SiGeO4 [Cmmm], (010) surface, 6.1 Å film by SevenNet-l3i5 (machine-learned potential) → E_surf 0.8 J/m2
ScRhAu2 intermetallic [P4/mmm], Hf substitutional on Sc (HfSc), 1 out of 8 by HSE06 → electronic density of states near the Fermi level (within about 0.4 eV) 0.172 states/eV per atom
Zr2IrCo3 intermetallic [R-3m], neutral Co-site vacancy (VCo), relative to the pure elements, supercell of 24 atoms by PBEsol → formation enthalpy 2.3 eV
WSO2 [P4/mmm] by HSE06 → calculated band-gap energy 0.0 eV
CaPd3Au2 [R-3m], (0001) surface, 7.0 Å film by r2SCAN → calculated band-gap energy 0.0 eV
Cs2AgGaCl6 (cesium silver gallium chloride) [Fm-3m], (110) surface, 10.8 Å thick film by LDA (remark: doubtful: it includes the strain energy of another functional's geometry) → E_surf 0.3 J/m2
Y3Cu4Zn2 intermetallic [C2/m], (010) surface, 8.5 Å thick film by HSEsol (remark: doubtful: it includes the strain energy of another functional's geometry) → E_surf 1.3 J/m2
In2CrTeO8 [Cmmm], (010) surface, 3.4 Å film by PBEsol → vacuum work function 5.8 eV
copper zinc silicon sulfide [Pmn21], Cr substitutional on Zn (CrZn), 1 out of 4 by r2SCAN+rVV10 → substitution energy 0.7 eV
LaIr2SnSb [P4/nmm], (100) surface, 8.8 Å film by HISS+SOC → vacuum work function 4.1 eV
(110)-oriented Bi3 Se2 Te2 surface [C2/m], 8.3 Å thick film by TASK → valence band maximum below the vacuum level 4.2 eV
Ba3 Ge1 O2 Sn1 Sr3 [R-3m] by PBEsol → elastic constant C44 33.27 GPa, maximum zone-centre phonon frequency ω_max of the modelled cell 323.7 1/cm, isotropic Poisson ratio (VRH) 0.205, speed of sound (longitudinal, polycrystalline) 4.141 km/s, polycrystalline transverse sound velocity 2.523 km/s, θD from the mean sound velocity 271.8 K